First-principles data

AlCuGaTi in Pmmm, orthorhombic, using the HfCuGaAl cell parameters / HSE12s / theoretical band gap: 0.00 eV
α-tin monosulfide, at 1.5 GPa / HSE06 / theoretical band gap: 1.14 eV; vs experiment: SnS (Pnma) at ambient pressure: band gap = 1.1 eV
CaSe2Sn in P4/mmm, tetragonal / MS2 / theoretical band gap: 0.00 eV
Cd4SSe3 in Pm, monoclinic, (001) in-plane biaxial strain of +1.6% / HSE06 / theoretical band gap: 1.52 eV
CoFeMnSn in Pmmm, orthorhombic, using the MnCoRuSn cell parameters / HSE06 / theoretical band gap: 0.00 eV
GaAl4As4Sb in Imm2 / HSE06 / theoretical band gap: 1.76 eV
Sr2ZnNBi in P21/m / M06-SX / theoretical band gap: 0.75 eV
KTiO3 in C2/m, on the lattice of KHfO3 / r2SCAN / theoretical band gap: 1.82 eV